Computed values

At the HISS level, B_Te in NiAs-type ScTe in #194 (B doping level: 25%) shows an average DOS within approximately ±0.4 eV of the Fermi level of 0.590 states/eV per atom.
At the r²SCAN+D3(BJ) level, Pb substituting for Sn (next to 3 S and 3 Se) in V2Sn2S5Se3 in Pm (1 in 4) (remark: doubtful: the cells may differ in a second way, such as a distortion that only some of them made, so their differences needn't come from the stated change) shows an average DOS within approximately ±0.4 eV of the Fermi level of 0.427 states/eV per atom, a spin polarization P close to the Fermi level of 59.76 %, a total spin magnetic moment of the cell of 3.695 μB and a maximum local spin moment of 1.269 μB.
At the LDA level, U2Pt2In in P42/mnm shows an average DOS within approximately ±0.4 eV of the Fermi level of 2.244 states/eV per atom, a spin polarization P close to the Fermi level of 41.37 % and a maximum local spin moment of 1.408 μB.
According to r²SCAN+SOC, Sb substituting for Si (5-fold site) in Ba2Al4Si3Ge in C222 (1 in 9) has an average DOS within approximately ±0.4 eV of the Fermi level of 0.337 states/eV per atom.
At the HSE06 level, Y₂IrPd₃Ga₄ in #115 shows an average DOS within approximately ±0.4 eV of the Fermi level of 0.448 states/eV per atom.
At the SG4 level, Zn_Cu in Zr₂CuTe₄ in #141 (on 1 of 4 sublattice sites) shows an average DOS within approximately ±0.4 eV of the Fermi level of 0.478 states/eV per atom.
At the r2SCAN level, Ti₃WCu₂ in #123 shows an average DOS within approximately ±0.4 eV of the Fermi level of 1.079 states/eV per atom.
At the PBEsol level, CrMoCN in #164 shows an average DOS within approximately ±0.4 eV of the Fermi level of 0.391 states/eV per atom.
According to HISS, ScHfN₂ in #194 has an average DOS within approximately ±0.4 eV of the Fermi level of 0.220 states/eV per atom.
According to r²SCAN+SOC, Ag₃In in #194 (remark: doubtful) has an average DOS within approximately ±0.4 eV of the Fermi level of 0.307 states/eV per atom.
According to r2SCAN, Ga_In in Mg₂Ag₂In in #127 (on 1 of 6 sublattice sites) (remark: doubtful) has an average DOS within approximately ±0.4 eV of the Fermi level of 0.253 states/eV per atom.
At the HLE17 level, Cr5Al8 in R3m (remark: doubtful) shows an average DOS within approximately ±0.4 eV of the Fermi level of 0.503 states/eV per atom, a spin polarization P close to the Fermi level of -5.21 % and a maximum local spin moment of 3.301 μB.